Calculated properties

crystal	space group	case	method	remark	result
O atom transfer from adsorbed WOCl to the Si-terminated (112) surface of tetragonal WSi2, leaving WCl*	-	-	optB88-vdW//rev-vdW-DF2	this method puts whole depositions too far uphill; the surface itself rearranges	reaction energy for separately adsorbed reactants and products 0.03 eV
calcium- and hafnium-codoped wurtzite Al0.75Sc0.25N, with 8.33% and 8.33% of cation sites occupied, respectively	-	fully relaxed, single Al28Sc12Hf4Ca4N48 SQS	DFT (LDA)	-	static relative permittivity εr normal to c at constant strain 10.25; static dielectric tensor component ε33 at fixed strain 15.39
aqueous conversion of [Sc(HPO4)(H2O)5]⁺ (pentagonal bipyramidal, singlet, ligand bound by 2 phosphoryl O, protonated at phosphoryl O) to [Sc(HPO4)(H2O)6]⁺ (capped trigonal prismatic, singlet, ligand bound by 1 phosphoryl O, protonated at phosphoryl O)	-	balanced by liquid water; ligand, in any protonation state: phosphate	ωB97M-V/SMD//B3LYP-D4 with no outer waters	not checked against measurements	ΔG⦵ at 25 °C 10.3 kJ/mol
cubic Ir	Fm-3m, #225	unsupported (111) film with a thickness of 1.33 nm, made, 6 ML thick	RPBE on rescaled r²SCAN geometries	not checked against measurements	excess energy with respect to bulk at 0 K 0.284 eV/atom; excess energy normalized by the nominal surface area at 0 K 2.09 J m-2
diamond cubic Si	-	Ru interstitial, charge +1, spin 1/2, about D2d symmetry, nucleus: Si with 4 Si at 2.33 to 2.36 Å, 4.8 Å from the atom with the most spin, mean of 4 alike	hybrid DFT (HSE06)	the isotropic part lacks core polarization	isotropic part of the ²⁹Si hyperfine tensor 4.35 MHz; axial component b of the ²⁹Si hyperfine tensor (A∥ = a + 2b) 0.18 MHz
a free-standing (110) film of 6 cation layers cut from α-PbO2-type (Pbcn) SnO2	-	indexed on a 4.7 × 5.7 × 5.2 Å cell, bare	LDA on r²SCAN+rVV10 geometries	not checked against measurements	surface energy per unit area (mean of both faces) 1.5 J m-2; total energy minus that of the bulk rutile (P42/mnm) phase 346.3 meV per cation; bulk energy of the corresponding polymorph with respect to rutile (P42/mnm) 36.8 meV per cation; unsigned vacuum potential jump ΔV_vac between opposite faces 0.00 eV
bare TaN(100) in the cubic structure following chlorine adsorption, 10.4 × 10¹⁴ cm⁻² Cl added	-	surface area of 0.77 nm² per cell	r²SCAN+rVV10	a rebuilt layer, which a real surface needn't reach; r2SCAN+rVV10's magnetism here may be an artefact; the slab may be too thin; the starting surface has a lower form	mean net atomic charge (Bader) before modification, surface Ta that gains 1 added Cl neighbors 1.90 e; ⟨q_Bader⟩ after modification, surface Ta coordinated by 1 added Cl 2.15 e; average initial length of the Ta–N back bonds left unbroken by the modification, for surface Ta atoms that bond to 1 added Cl 2.189 Å; mean bond distance from surface Ta carrying 1 added Cl to its back-bonded N neighbors, intact bonds, after modification 2.203 Å
freestanding (001)-oriented HfO2 thin film 6 cation layers thick, cut from the ferroelectric orthorhombic Pca2_1 phase	-	polar axis c, 1×2 cell, with 2 × (OH⁻ added on the positive face and H⁺ added on the negative face), doped with 1 Nb for Hf and 1 N for O per 52 Å² cell, dopants in the outermost cation layer at the polarization's negative face	r²SCAN+rVV10	not checked against measurements	effective coordination number averaged over Nb sites 4.4; average bond length d_avg at the Nb site 1.927 Å; average net Bader charge per Nb atom 2.75 e; mean number of cations bound to NH2 2; mean bond length of NH2 2.32 Å; mean Bader charge of NH2 -0.62 e
the gas-phase dissociative ionization e⁻ + InHBr → InH + Br⁺ + 2 e⁻	-	-	B2GP-PLYP-D3(BJ)//ωB97X-D3(BJ)	not checked against measurements	reaction threshold energy from thermochemistry at 0 K 13.87 eV
AlF3 in amorphous form	-	reaction Al(CH3)2* + F* → Al vacancy + AlF(CH3)2(g) at a top Al atom (originally bonded to 5 F), surface area of 1.39 nm² per cell	RPBE//r²SCAN+rVV10	not checked against measurements; a state may be metastable; one site of one small amorphous model	desorption energy of the etching product 1.03 eV
orthorhombic Zr3NiO	Cmcm, #63	after r2SCAN structural relaxation, unit cell with a < c < b	LAK	-	product of bulk resistivity and electron mean free path for current along a, with constant mean free path 12.5 ×10⁻¹⁶ Ω m²; product of bulk resistivity and electron mean free path for current along b, with constant mean free path 19.7 ×10⁻¹⁶ Ω m²; resistivity–mean free path product for transport along c, constant-λ approximation 17.7 ×10⁻¹⁶ Ω m²; resistivity times electron mean free path (same λ for all states, from the directional mean of the conductivity) 16.0 ×10⁻¹⁶ Ω m²
the gas-phase dissociation WH4⁻ → WH3 + H⁻	-	-	ωB97M-V//ωB97X-D3(BJ)	not checked against measurements	dissociation energy at 0 K 3.14 eV